{"compound": "Zr₂NbSe₆", "system": "Te dopant on a Se site (next to 1 Nb and 2 Zr) in a sheet, site fraction 1/18", "method": "r2SCAN", "lattice parameter a [angstrom]": 3.711, "b-axis lattice constant [angstrom]": 19.34, "vertical height h between the lowest and highest atoms [angstrom]": 3.515, "mean dopant–neighbour distance over the 3 closest atoms [angstrom]": 2.882, "per-atom area change ΔA/A_0 [%]": 0.622}
{"compound": "Ti3SiGe2", "space_group": "P63/mmc", "system": "Mn substituting for Ti (next to 6 Ge), 1 in 18", "method": "r2SCAN", "lattice parameter a [angstrom]": 3.571, "cell parameter along the c axis [angstrom]": 18.63, "mean dopant–neighbour distance over the 6 closest atoms [angstrom]": 2.531, "change in average atomic volume [%]": -0.280}
{"compound": "rhombohedral LaZnSbO", "space_group": "R3̄m, rhombohedral", "method": "r2SCAN", "lattice parameter a [angstrom]": 4.271, "cell parameter along the c axis [angstrom]": 33.59}
{"compound": "Sc2Ni3Si", "space_group": "P63/mmc", "method": "r2SCAN", "lattice parameter a [angstrom]": 4.967, "cell parameter along the c axis [angstrom]": 7.649, "calculated density [g/cm³]": 5.976, "nearest-neighbor distance averaged over all atoms [angstrom]": 2.518, "shortest nearest-neighbor distance [angstrom]": 2.396}
{"compound": "monoclinic LiInP₂O₇ (lithium indium diphosphate)", "space_group": "P2₁, monoclinic", "system": "Zn dopant on an In site, site fraction 1/4", "method": "r2SCAN", "lattice parameter a [angstrom]": 4.876, "b-axis lattice constant [angstrom]": 8.404, "cell parameter along the c axis [angstrom]": 7.105, "mean dopant–neighbour distance over the 6 closest atoms [angstrom]": 2.071, "change in average atomic volume [%]": -1.405}
{"compound": "zinc-blende indium antimonide", "system": "Bi dopant on a Sb site, site fraction 1/16", "method": "r2SCAN", "remark": "doubtful: the k-mesh, or the interpolation on it, may be too coarse", "lattice parameter a [angstrom]": 6.574, "change in average atomic volume [%]": 0.897}
{"compound": "UPd2Ga", "space_group": "Pnma", "system": "Nb substituting for U, 12.5% Nb", "method": "PBEsol", "lattice parameter a [angstrom]": 7.773, "b-axis lattice constant [angstrom]": 6.700, "cell parameter along the c axis [angstrom]": 5.411, "mean dopant–neighbour distance over the 15 closest atoms [angstrom]": 3.137, "change in average atomic volume [%]": -1.573}
{"compound": "trigonal Sb₂Se", "space_group": "P3̄m1, trigonal", "system": "Ge dopant on a Sb site (site 3 of 3), site fraction 1/24", "method": "r2SCAN+D3(BJ)", "lattice parameter a [angstrom]": 4.149, "cell parameter along the c axis [angstrom]": 17.21, "mean dopant–neighbour distance over the 3 closest atoms [angstrom]": 2.719, "change in average atomic volume [%]": -1.212}
{"compound": "hexagonal Sc₆CuTe₂", "space_group": "P6̄2m, hexagonal", "system": "I dopant on a Te site, site fraction 1/6", "method": "r2SCAN", "lattice parameter a [angstrom]": 7.788, "cell parameter along the c axis [angstrom]": 3.760, "mean dopant–neighbour distance over the 9 closest atoms [angstrom]": 3.059, "change in average atomic volume [%]": 0.055}
{"compound": "triclinic ordered Cd₀.₅Hg₀.₅Se₀.₅Te₀.₅", "space_group": "P1, triclinic", "system": "Bi dopant on a Te site (site 2 of 3), site fraction 1/9", "method": "r2SCAN", "lattice parameter a [angstrom]": 4.471, "b-axis lattice constant [angstrom]": 9.027, "cell parameter along the c axis [angstrom]": 10.13, "mean dopant–neighbour distance over the 4 closest atoms [angstrom]": 2.843, "change in average atomic volume [%]": 0.343}
{"compound": "rhombohedral Mg₂Hf₂Pt₃", "space_group": "R3m, rhombohedral", "system": "Cd dopant on a Mg site (13-fold site), site fraction 1/8", "method": "r2SCAN", "lattice parameter a [angstrom]": 4.527, "cell parameter along the c axis [angstrom]": 21.99, "mean dopant–neighbour distance over the 13 closest atoms [angstrom]": 3.006, "change in average atomic volume [%]": 0.514}
{"compound": "tetragonal PbO (lead(II) oxide)", "space_group": "P4/nmm, tetragonal", "system": "Ta dopant on a Pb site, 5% Ta-doped", "method": "rVV10", "lattice parameter a [angstrom]": 4.093, "cell parameter along the c axis [angstrom]": 4.870, "mean dopant–neighbour distance over the 4 closest atoms [angstrom]": 1.968, "change in average atomic volume [%]": -1.825}
{"compound": "Sr2AlNbO6", "space_group": "Fm-3m", "system": "Ta substituting for Nb, 1 in 4", "method": "PBEsol", "lattice parameter a [angstrom]": 7.766, "mean dopant–neighbour distance over the 6 closest atoms [angstrom]": 1.977, "change in average atomic volume [%]": 0.040}
{"compound": "cubic calcium metasilicate perovskite", "system": "Fe dopant on a Ca site, site fraction 1/8", "method": "r2SCAN", "lattice parameter a [angstrom]": 3.567, "change in average atomic volume [%]": -0.711}
{"compound": "rhombohedral LaBiRu₂O₆", "space_group": "R3, rhombohedral", "system": "Pb dopant on a Bi site, site fraction 1/4", "method": "r2SCAN", "lattice parameter a [angstrom]": 5.694, "cell parameter along the c axis [angstrom]": 13.21, "mean dopant–neighbour distance over the 6 closest atoms [angstrom]": 2.579, "change in average atomic volume [%]": 0.203}
{"compound": "monoclinic CdZn₂S₂Se", "space_group": "Cm, monoclinic", "system": "Hg dopant on a Cd site (next to 4 S), site fraction 1/6", "method": "r2SCAN", "lattice parameter a [angstrom]": 6.895, "b-axis lattice constant [angstrom]": 3.981, "cell parameter along the c axis [angstrom]": 19.82, "mean dopant–neighbour distance over the 4 closest atoms [angstrom]": 2.535, "change in average atomic volume [%]": 0.119}
{"compound": "stibnite antimony trisulfide", "system": "W dopant on a Sb site (5-fold site), site fraction 1/16", "method": "r2SCAN+rVV10", "lattice parameter a [angstrom]": 11.44, "b-axis lattice constant [angstrom]": 3.818, "cell parameter along the c axis [angstrom]": 11.20, "mean dopant–neighbour distance over the 5 closest atoms [angstrom]": 2.449, "change in average atomic volume [%]": -0.862}
{"compound": "trigonal Pd₆Ge₂As", "space_group": "P31m, trigonal", "method": "r2SCAN", "lattice parameter a [angstrom]": 6.818, "cell parameter along the c axis [angstrom]": 3.383}
{"compound": "tetragonal Ti₂FeIr", "space_group": "P4/mmm, tetragonal", "system": "Mn dopant on a Fe site, site fraction 1/8", "method": "PBEsol", "lattice parameter a [angstrom]": 2.984, "cell parameter along the c axis [angstrom]": 6.098, "mean dopant–neighbour distance over the 8 closest atoms [angstrom]": 2.543, "change in average atomic volume [%]": -0.081}
{"compound": "Ag5Cu3", "space_group": "C2/m", "system": "Mn substituting for Cu (12-fold site), 1 in 9", "method": "r2SCAN", "lattice parameter a [angstrom]": 9.465, "b-axis lattice constant [angstrom]": 2.861, "cell parameter along the c axis [angstrom]": 9.395, "mean dopant–neighbour distance over the 12 closest atoms [angstrom]": 2.717, "change in average atomic volume [%]": 1.211}
{"compound": "monoclinic Pt₂CuS₄", "space_group": "P2/m, monoclinic", "system": "Ag dopant on a Cu site, 25% Ag-doped", "method": "HSE06", "lattice parameter a [angstrom]": 6.241, "b-axis lattice constant [angstrom]": 6.992, "cell parameter along the c axis [angstrom]": 6.586, "mean dopant–neighbour distance over the 4 closest atoms [angstrom]": 2.505, "change in average atomic volume [%]": 2.227}
{"compound": "tetragonal Zr₂Co₂Au", "space_group": "P4/mbm, tetragonal", "method": "r2SCAN", "lattice parameter a [angstrom]": 7.002, "cell parameter along the c axis [angstrom]": 3.255, "calculated density [g/cm³]": 10.35, "nearest-neighbor distance averaged over all atoms [angstrom]": 2.604, "shortest nearest-neighbor distance [angstrom]": 2.569}
{"compound": "tetragonal TiAu₂", "space_group": "I4/mmm, tetragonal", "system": "Lu dopant on an Au site, site fraction 1/18", "method": "r2SCAN", "lattice parameter a [angstrom]": 3.443, "cell parameter along the c axis [angstrom]": 8.745, "mean dopant–neighbour distance over the 10 closest atoms [angstrom]": 2.906, "change in average atomic volume [%]": 2.417}
{"compound": "orthorhombic copper zinc germanium sulfide", "system": "Cd dopant on a Cu site, site fraction 1/8", "method": "r2SCAN", "lattice parameter a [angstrom]": 7.538, "b-axis lattice constant [angstrom]": 6.545, "cell parameter along the c axis [angstrom]": 6.216, "mean dopant–neighbour distance over the 4 closest atoms [angstrom]": 2.511, "change in average atomic volume [%]": 3.451}
{"compound": "monoclinic GaAl₂P₃", "space_group": "Pm, monoclinic", "system": "S dopant on a P site (site 4 of 6), site fraction 1/12", "method": "r2SCAN", "lattice parameter a [angstrom]": 6.693, "b-axis lattice constant [angstrom]": 3.881, "cell parameter along the c axis [angstrom]": 9.436, "mean dopant–neighbour distance over the 4 closest atoms [angstrom]": 2.454, "change in average atomic volume [%]": -0.196}
{"compound": "orthorhombic ordered In₀.₂₅Ga₀.₂₅Al₀.₅P", "space_group": "P222₁, orthorhombic", "system": "Si dopant on a P site (next to 4 Al), site fraction 1/16", "method": "r2SCAN", "lattice parameter a [angstrom]": 5.593, "b-axis lattice constant [angstrom]": 11.22, "cell parameter along the c axis [angstrom]": 5.573, "mean dopant–neighbour distance over the 4 closest atoms [angstrom]": 2.439, "change in average atomic volume [%]": 0.856}
{"compound": "TiPt4", "space_group": "Imma", "method": "r2SCAN", "lattice parameter a [angstrom]": 3.956, "b-axis lattice constant [angstrom]": 5.487, "cell parameter along the c axis [angstrom]": 14.23, "calculated density [g/cm³]": 17.81, "nearest-neighbor distance averaged over all atoms [angstrom]": 2.678, "shortest nearest-neighbor distance [angstrom]": 2.646}
{"compound": "monoclinic CaOF", "space_group": "C2/m, monoclinic", "system": "N dopant on an O site, 25% N-doped", "method": "HSE06", "lattice parameter a [angstrom]": 6.490, "b-axis lattice constant [angstrom]": 3.906, "cell parameter along the c axis [angstrom]": 6.396, "mean shortest interatomic distance from the doping site [angstrom]": 1.362, "change in average atomic volume [%]": 1.429}
{"compound": "tetragonal Pd₂MnTe₄", "space_group": "I4₁/amd, tetragonal", "method": "PBEsol", "lattice parameter a [angstrom]": 7.837, "cell parameter along the c axis [angstrom]": 11.06}
{"compound": "cubic Ni₂CuSn", "space_group": "Fm3̄m, cubic", "observed": "a = 5.934 Å (D0_3)", "method": "r2SCAN", "lattice parameter a [angstrom]": 5.922, "calculated density [g/cm³]": 9.583, "nearest-neighbor distance averaged over all atoms [angstrom]": 2.564, "mean nearest-neighbour (NN) distance of nickel for a coordination number of 8 [angstrom]": 2.564}
{"compound": "Ti₅Al₂C₃ MAX phase", "system": "Ga dopant on an Al site, site fraction 1/8", "method": "r2SCAN", "lattice parameter a [angstrom]": 3.065, "cell parameter along the c axis [angstrom]": 48.39, "mean dopant–neighbour distance over the 12 closest atoms [angstrom]": 2.969, "change in average atomic volume [%]": -0.188}
{"compound": "monoclinic HfGeO₄ (hafnium germanate)", "space_group": "C2/c, monoclinic", "system": "B dopant on a Ge site, site fraction 1/4", "method": "r2SCAN", "lattice parameter a [angstrom]": 6.761, "b-axis lattice constant [angstrom]": 10.46, "cell parameter along the c axis [angstrom]": 4.780, "mean dopant–neighbour distance over the 4 closest atoms [angstrom]": 1.527, "change in average atomic volume [%]": -3.205}